Computed values

| Crystal | Space group | Case | lab value | Functional | Remark | Result |
|---|---|---|---|---|---|---|
| beta1-Ni3Si | - | nickel-site copper, substituted fraction x = 1/24 | - | SOGGA | - | DOS near EF (about ±0.4 eV) 0.540 states/eV per atom |
| Ca2Ag4Zn3Al | P-4m2 | neutral vacancy on the silver sublattice (site 2 of 3), supercell size: 30 atoms | - | optB88-vdW | doubtful | DOS near EF (about ±0.4 eV) 0.433 states/eV per atom |
| TiNbMo5 | Fmm2 | Cr substituting for Mo (site 4 of 5), 10% Cr | - | PBEsol | - | DOS near EF (about ±0.4 eV) 0.831 states/eV per atom |
| Nb2PtNi | P4/mmm | Al substituting for Ni, 1 in 8 | - | PBEsol | - | DOS near EF (about ±0.4 eV) 0.706 states/eV per atom |
| Ca6Zn5Ga | Cmmm | neutral Ca vacancy (next to 1 Ga and 7 Zn), 36-atom cell | - | r2SCAN | - | DOS near EF (about ±0.4 eV) 0.577 states/eV per atom |
| TiNbNi2Si4 | P4mm | - | - | r2SCAN | - | DOS near EF (about ±0.4 eV) 0.626 states/eV per atom |
| Zr8MoWGe6 | I-42m | - | - | BEEF-vdW | - | DOS near EF (about ±0.4 eV) 0.631 states/eV per atom |
| Pt3In2 | P63/mmc | platinum-site germanium, substituted fraction x = 1/24 | - | r2SCAN | - | DOS near EF (about ±0.4 eV) 0.265 states/eV per atom |
| Ag6Zn6Sn | C2/m | - | - | HSE06 | - | DOS near EF (about ±0.4 eV) 0.222 states/eV per atom |
| MgRh3B | Pm-3m | neutral boron on the rhodium site, supercell size: 35 atoms | - | PBEsol | - | DOS near EF (about ±0.4 eV) 0.728 states/eV per atom |
| Ta5Si3 | Fmmm | tantalum-site antimony (4-fold site), substituted fraction x = 1/20 | - | MS0 | - | DOS near EF (about ±0.4 eV) 0.397 states/eV per atom |
| Ga6N5Sb | Pm | neutral interstitial oxygen atom, supercell size: 24 atoms | - | HSE06 | - | DOS near EF (about ±0.4 eV) 0.075 states/eV per atom |
| Ca2IrSn8 | P4/mmm | - | - | HSE06 | - | DOS near EF (about ±0.4 eV) 0.319 states/eV per atom |
| SnSb3Te6 | - | tellurium-site selenium (site 3 of 6) in a sheet, substituted fraction x = 1/12 | - | HSE06 | - | DOS near EF (about ±0.4 eV) 0.298 states/eV per atom |
| TiRh4Al3 | P4/mmm | - | - | r2SCAN | - | DOS near EF (about ±0.4 eV) 0.513 states/eV per atom |
| Ti2Nb2Mo2CoCu | P-4m2 | - | - | HSE06 | - | DOS near EF (about ±0.4 eV) 0.559 states/eV per atom; spin polarisation in the vicinity of the Fermi level 16.42 %; maximum local spin moment 1.735 μ_B |
| Hf2RhAl3 | R-3m | - | - | PBEsol | - | DOS near EF (about ±0.4 eV) 0.761 states/eV per atom |
| Sr2Pt4Zn3Ga | C222 | platinum-site cobalt (site 1 of 3), substituted fraction x = 1/12 | - | PBEsol | - | DOS near EF (about ±0.4 eV) 0.420 states/eV per atom |
| UAs2 | Pnma | - | UAs2 (tetragonal, P4/nmm): ordered moment = 1.6 μB (for U, neutron diffraction) | LDA | - | DOS near EF (about ±0.4 eV) 2.017 states/eV per atom; spin polarisation in the vicinity of the Fermi level 72.12 %; maximum local spin moment 1.672 μ_B |
| D022 VPt3 | - | platinum-site scandium (site 2 of 2), substituted fraction x = 1/27 | - | AM05 | - | DOS near EF (about ±0.4 eV) 0.927 states/eV per atom; spin polarisation in the vicinity of the Fermi level 20.64 %; net spin magnetization integrated over the cell 4.78 μ_B; maximum local spin moment 0.690 μ_B |
| Ba3Cu3Si2 | R-3m | neutral barium on the copper site, supercell size: 32 atoms | - | vdW-DF-cx | - | DOS near EF (about ±0.4 eV) 0.501 states/eV per atom |
| CaAl4 | Fmmm | - | - | HSE06 | - | DOS near EF (about ±0.4 eV) 0.283 states/eV per atom |
| WAl12 | Im-3 | tungsten-site germanium, substituted fraction x = 1/4 | - | v2-sregTM | - | DOS near EF (about ±0.4 eV) 0.324 states/eV per atom |
| TiAg3Zn12 | P4/mmm | neutral vacancy on the zinc sublattice (site 1 of 5), supercell size: 32 atoms | - | HSE06 | - | DOS near EF (about ±0.4 eV) 0.270 states/eV per atom |